Task: estimate the vdW-DF-C09 result for H22N2O6P2Si6 (No. 14) (remark: doubtful).
Answer: directional harmonic mean hole mass ⟨1/mh*⟩⁻¹ 3.089 m_e

Task: estimate the PBEsol result for CuF6Ge (No. 143).
Answer: maximum spin magnetic moment on a single atom 0.864 Bohr magnetons and configurational energy (R-3 ordering taken as zero) 58.28 meV per atom

Task: estimate the r2SCAN result for BaCaSnO4 (Cmc21) (remark: doubtful).
Answer: directional harmonic mean hole mass ⟨1/mh*⟩⁻¹ 1.843 m_e

Q: What does HISS give for Hf3OZn (No. 63)?
A: The calculated band gap is 0.00 eV.

Task: estimate the r2SCAN result for Co8Pt (No. 139).
Answer: stiffness matrix element C13 166.2 GPa, stiffness matrix element C33 286.2 GPa, stiffness matrix element C44 147.7 GPa, maximum spin magnetic moment on a single atom 1.981 Bohr magnetons, νH 0.284 and longitudinal acoustic velocity (polycrystalline average) 5.600 km/s

Task: estimate the HSE06 result for O6Sb2Sn (No. 15) (under biaxial strain of -1.6% in the (001) plane).
Answer: calculated Eg^dir 0.451 eV

Task: estimate the PBEsol result for Co3Fe3Pt2 (No. 166).
Answer: magnetic moment 1.81 μB per atom

Task: estimate the SevenNet-l3i5 (machine-learned potential) result for Co5Ni4 (No. 139).
Answer: average volume per atom 10.7 Å³ per atom

Task: estimate the MS-PBEl result for CGeZr2 MAX phase.
Answer: mean density of states in a window of roughly ±0.2 eV centred on EF 0.354 states/eV per atom

Q: What does LDA give for GeSe2 (No. 122) (under biaxial strain of -1.5% in the (110) plane, other dimensions fixed) (remark: doubtful: it relaxed to a cell whose proportions differ from the given one's by over 8%)?
A: The ΔE vs. the undeformed cell is 2.649 meV per atom and the average in-plane stress (tensile positive) is -1.167 GPa.

Task: estimate the r2SCAN result for F6NiSb (No. 148) (under 1.5 GPa).
Answer: average volume per atom 12.9 Å³ per atom

Task: estimate the PBEsol+D3(BJ) result for CO2 (P42/mnm) (at 1.5 GPa) (remark: doubtful).
Answer: directional harmonic mean hole mass ⟨1/mh*⟩⁻¹ 2.614 m_e

Q: What does LDA give for S2W (No. 166)?
A: The mean density of states in a window of roughly ±0.2 eV centred on EF is 0.393 states/eV per atom and the average band velocity magnitude at EF is 4.596 10⁵ m/s.

Q: What does WC+SOC give for Zn3Se2Te (I-4m2) (+3% uniaxial strain along [100])?
A: The directional harmonic mean hole mass ⟨1/mh*⟩⁻¹ is 0.141 m_e.

Q: What does LDA (VWN) give for Al5PdTb (No. 123)?
A: The calculated band gap is 0.00 eV.

Task: estimate the SG4 result for AuGa3Ge2Sc3 (No. 189).
Answer: average volume per atom 17.7 Å³ per atom